First-principles data

Within ωB97M-V//ωB97X-D3(BJ), the gas-phase ligand exchange Ta((CH3)3CN)(N(CH3)2)3 + Si2H6 → TaH((CH3)3CN)(N(CH3)2)2 + CH3N(CH3)SiH2SiH3 (remark: not checked against measurements; the saddle lies below the separated products) is found to have a Δ‡H at 298 K (singlet PES, referenced to separated reactants) of 25.9 kJ mol⁻¹.
Within r²SCAN-D4//ωB97X-D3(BJ), the gas-phase ligand exchange Ir(acac)(cod) + SiH2Cl2 → Ir(cod)Cl + SiH2ClOC(CH3)(CHC(CH3)(O)) (acac: acetylacetonate, cod: 1,5-cyclooctadiene) (remark: not checked against measurements; the saddle lies below the separated products) is found to have a Δ‡H at 298 K (singlet PES, referenced to separated reactants) of 62.8 kJ mol⁻¹.
Within CCSD(T)//ωB97X-D3(BJ), the gas-phase oxidative addition of H2O to RhCl(CO) to form RhH(OH)Cl(CO) (remark: the same calculation in ωB97M-V missed its lab check on activation energies; its basis overbinds saddles with such heavy atoms, so the barrier is probably too low) is found to have a Δ‡H at 298 K (singlet PES, referenced to separated reactants) of 26.4 kJ mol⁻¹.
Within CCSD(T)//ωB97X-D3(BJ), the reaction of Zn(C2H5)2 with HCOOH to form Zn(C2H5)(HCOO) and C2H6 in the gas phase (remark: the same calculation in ωB97M-V missed its lab check on activation energies; its basis overbinds saddles with such heavy atoms, so the barrier is probably too low) is found to have a Δ‡H at 298 K (singlet PES, referenced to separated reactants) of -3.5 kJ mol⁻¹.
Within ωB97M-V//ωB97X-D3(BJ), the gas-phase oxidative addition RhCl(CO) + CH3OH → RhH(CH3O)Cl(CO) (remark: this method missed its lab check on activation energies) is found to have a Δ‡H at 298 K (singlet PES, referenced to separated reactants) of 49.7 kJ mol⁻¹.
the gas-phase reaction Ni(dmap)2 + H → Ni(CH3N(CH3)CHCH(CH3)O)(dmap) + H2 (dmap: 1-dimethylamino-2-propoxide) was studied in PBE0-D3(BJ)//ωB97X-D3(BJ) (remark: the same calculation in ωB97M-V missed its lab check on activation energies; spin-contaminated), where its activation enthalpy ΔH‡ at 298 K for the doublet pathway from isolated reactants equals 13.0 kJ mol⁻¹.
Within ωB97M(2)//PBE0-D3(BJ), the gas-phase reaction SnH3(NHMe) → SnH4 + HN=CH2 (remark: not checked against measurements) is found to have a one-step activation enthalpy at 298 K of 276.7 kJ mol⁻¹.
Within ωB97M-V//ωB97X-D3(BJ), the reaction of WO2Cl2 with N2H4 to form WO2(NH2NH)Cl and HCl in the gas phase (remark: this method missed its lab check on activation energies) is found to have a Δ‡H at 298 K (singlet PES, referenced to separated reactants) of 9.6 kJ mol⁻¹.
Within CCSD(T)//PBE0-D3(BJ), the gas-phase reaction ZrCl4 + NH3 → ZrCl3(NH2) + HCl (remark: not checked against measurements; the saddle lies below the separated products; the barrier from the reactants' complex may be much higher) is found to have a single-step enthalpy of the transition state relative to separated reactants at 298 K of 73.0 kJ mol⁻¹.
Within ωB97M(2)//PBE0-D3(BJ), the gas-phase reaction AlMe2(vinyl) → AlHMe2 + C2H2 (remark: not checked against measurements) is found to have a one-step activation enthalpy at 298 K of 195.0 kJ mol⁻¹.
Within PW6B95-D3(BJ)//ωB97X-D3(BJ), the gas-phase protolysis SiCl(CH3)3 + N2H4 → Si(CH3)3(NHNH2) + HCl (remark: the same calculation in ωB97M-V missed its lab check on activation energies) is found to have a Δ‡H at 298 K (singlet PES, referenced to separated reactants) of 69.3 kJ mol⁻¹.
the gas-phase reaction Zr(iPr)(NMe2)3 → ZrH(NMe2)3 + propene was studied in r²SCAN-D4//PBE0-D3(BJ) (remark: not checked against measurements), where its one-step activation enthalpy at 298 K equals 118.7 kJ mol⁻¹.